Task: estimate the r2SCAN+rVV10 result for a single Mo adatom on Ta(110) with Mg in a quarter of its top layer (remark: the added element's arrangement is assumed).
Answer: distance to the nearest Ta atom (at the easiest hop's saddle) 2.37 Å, height above the clean surface's outermost atom (at the easiest hop's saddle) 1.51 Å, Bader charge (at the easiest hop's saddle) -0.48 e and magnitude of its Hirshfeld spin moment (at the easiest hop's saddle) 2.94 μB

Task: estimate the LAK result for γ-titanium monoaluminide (space group No. 123) (structure optimized with r2SCAN).
Answer: product ρλ of resistivity and mean free path (constant mean free path, along a) 8.62 ×10⁻¹⁶ Ω m², product ρλ of resistivity and mean free path (constant mean free path, along c) 10.4 ×10⁻¹⁶ Ω m² and product ρλ of resistivity and mean free path (constant mean free path, from the conductivity's mean over directions) 9.15 ×10⁻¹⁶ Ω m²

Q: What does DLPNO-CCSD(T)/CBS//B3LYP-D4 plus ωB97M-V/SMD solvation give for the aqueous cleavage of the Si-O bond of Si(OH)3-OSiH3 (a cluster model of SiO2) by OH⁻ (2 further explicit waters, etchant at 1 mol/L, associative path) (remark: this method missed its lab check)?
A: The Gibbs energy of the reactant complex relative to the separated reactants (25 °C) is -25.2 kJ/mol, the Gibbs energy of the first transition state relative to the separated reactants (Si-O forms, 25 °C) is 27.7 kJ/mol, the Gibbs energy of the intermediate relative to the separated reactants (adduct, 25 °C) is -7.0 kJ/mol, the Gibbs energy of the second transition state relative to the separated reactants (Si-O breaks, 25 °C) is 15.4 kJ/mol and the Gibbs energy of the product complex relative to the separated reactants (25 °C) is -25.5 kJ/mol.

Q: What does HISS give for O interstitial in an amorphous In-Ga mixed oxide (In:Ga = 3:1 by moles of metal) (at a site where it rests at charge 0 as a peroxide ion, with O bonded to In at 2.16 Å, In at 2.25 Å, In at 2.45 Å, and O bonded to Ga at 2.01 Å, In at 2.10 Å) (remark: a learned potential made the glass; not checked against measurements, and a related check on crystals missed; a single hole may be bound too weakly; one site in one model; a lower form of another sort isn't counted)?
A: The effective correlation energy U is -1.81 eV.